Calculated properties

formula & symmetry & system & experiment & theory & result \\
\hline
Bi$_3$O$_3$S (0001) & P$\bar{3}$1m & - & - & r2SCAN meta-GGA & surface energy 0.11 J/m2 \\
AgCuSb2S4 & P21/m & - & - & r2SCAN meta-GGA & shear modulus 21 GPa; Young's modulus 53 GPa \\
Cu2Al2Te3Se & C2 & (101) surface & - & r2SCAN+rVV10 & surface energy 0.56 J/m2 \\
V3N & C2221 & (130) surface & - & r2SCAN meta-GGA & work function 3.61 eV \\
InAs & R3m & - & InAs (F-43m): formation enthalpy -57.8 kJ/mol & r2SCAN+rVV10 & formation energy -0.35 eV/atom \\
TlSr6Ag3Te14 & P63/mcm & - & - & r2SCAN+rVV10 & bulk modulus 41 GPa \\
LaMg$_3$S$_6$Sb$_5$Se$_6$ & Cm & - & - & r2SCAN meta-GGA & density 4.28 g/cm³; energy above competing phases 46 meV/atom; cohesive energy 3.51 eV/atom \\
cesium copper sulfide (CsCu$_3$S$_2$) & P$\bar{3}$m1 & temperature: 300 & - & r2SCAN meta-GGA & lattice thermal conductivity along c at 300 K by the Boltzmann equation in r2SCAN 1.13 W/(m K) \\
pyrite FeS2 & Pa-3 & - & density 5.02 g/cm³ (pyrite), cohesive energy 1152.1 kJ/mol (298 K) & r2SCAN meta-GGA & density 5.05 g/cm³; energy above competing phases 11 meV/atom; cohesive energy 4.03 eV/atom \\
AsGaGe$_2$ & R3m & - & - & Meep, on r2SCAN with the gap of HSE06 & wire-grid extinction ratio at 365 nm 32.2 dB; wire-grid transmittance at 365 nm 62 % \\
GeNaNbO$_5$ & P2$_1$/c & - & - & r2SCAN+rVV10 & change of the mean refractive index with pressure 5.30 10⁻³ per GPa; largest stress-optic coefficient 12.64 per TPa; largest acousto-optic figure of merit for longitudinal sound 19.59 10⁻¹⁵ s³/kg; largest Brillouin figure n⁷p²/ρv 532 10⁻⁹ m² s/kg \\
sodium arsenide (Na$_5$As$_3$) & P4/mmm & - & - & r2SCAN, from the Fermi surface & mean plasma frequency 5.42 eV \\